Crystal  Space group  System  Theory  Remark  Result
Zn2SnGeAs4  I-4, no. 82  substitutional lead on the tin site, sublattice concentration 1/5  rev-vdW-DF2  doubtful: it includes the strain energy of another functional's geometry  ΔE_sub 0.57 eV
CaGe2O5  Pbam  Ga substituting for Ge (5-fold site), 1 in 8  r²SCAN+rVV10  -  total spin magnetic moment of the cell 1 μ_B; maximum spin magnetic moment on a single atom 0.240 μ_B